DFT results

r2SCAN predicts that NiHfS2 (space group No. 156) has a volume of 16.7 Å³ per atom.
r2SCAN gives TlGeBr3 (space group No. 148) a theoretical density of 4.57 g/cm³, an energy above the lowest-energy combination of other phases of 30 meV/atom and a crystal binding energy relative to isolated atoms of 2.73 eV/atom.
HSE06 predicts that Mg4ScPS4 (space group No. 8) has a volume of 17.9 Å³ per atom.
PBEsol, quasi-harmonic to first order gives TiRh9 (space group No. 83) an average linear thermal expansion coefficient at 300 K (PBEsol) of 8.3 10⁻⁶/K, an average αL (PBEsol, 300–1000 K) of 8.9 10⁻⁶/K, an average Grüneisen parameter at 300 K (PBEsol) of 2.31 and a PBEsol temperature derivative of pressure at constant volume at 300 K of 6.80 MPa/K.